Simulation summary

According to r²SCAN+rVV10, RbSn3As3 in No. 62 has an enthalpy of formation of -0.33 eV per atom.
According to r²SCAN, Ti2Co12P7 in No. 174 has an enthalpy of formation of -0.65 eV per atom.